Task: estimate the r2SCAN result for Ca₄Au₂N [No. 139].
Answer: formation energy per atom -0.83 eV atom⁻¹

Q: What does r2SCAN+rVV10 give for C14H11NO2S [P-1]?
A: The formation energy per atom is -0.06 eV atom⁻¹.

Q: What does r2SCAN give for Th₂Zn₂In [No. 65]?
A: The formation energy per atom is -0.37 eV atom⁻¹.

Q: What does r2SCAN give for La₃Ir₂In₃ [No. 189]?
A: The formation energy per atom is -0.68 eV atom⁻¹.

Q: What does r2SCAN give for Sc₃MoC₃ [No. 63]?
A: The formation energy per atom is -0.53 eV atom⁻¹.

Q: What does r2SCAN+rVV10 give for NaCaScCl₆ [No. 163]?
A: The formation energy per atom is -2.53 eV atom⁻¹.

Task: estimate the r2SCAN result for Sr2CuIn7 [P-4m2].
Answer: formation energy per atom -0.35 eV atom⁻¹

Q: What does r2SCAN+rVV10 give for C₁₁H₉ClN₄O₄ [No. 2]?
A: The formation energy per atom is -0.22 eV atom⁻¹.

Task: estimate the r2SCAN result for Hf₂NbRu₅B₂ [No. 127].
Answer: formation energy per atom -0.71 eV atom⁻¹

Task: estimate the r2SCAN result for Cu₆TiVSe₈ [No. 115].
Answer: formation energy per atom -0.61 eV atom⁻¹

Q: What does r2SCAN+U give for Cs₃Ba₂PuO₆ [No. 12]?
A: The formation energy per atom is -2.50 eV atom⁻¹.

Q: What does r2SCAN give for Ba2SrPd2 [P4/mbm]?
A: The formation energy per atom is -0.47 eV atom⁻¹.

Task: estimate the r2SCAN result for ScMoC₂ [No. 166].
Answer: formation energy per atom -0.44 eV atom⁻¹

Q: What does r2SCAN give for Ag₂Cr₃NbS₈ [No. 17]?
A: The formation energy per atom is -0.87 eV atom⁻¹.

Task: estimate the r2SCAN result for EuU₄N₅ [No. 166].
Answer: formation energy per atom -1.50 eV atom⁻¹

Q: What does r2SCAN give for LiAg3Te2 [C2/m]?
A: The formation energy per atom is -0.33 eV atom⁻¹.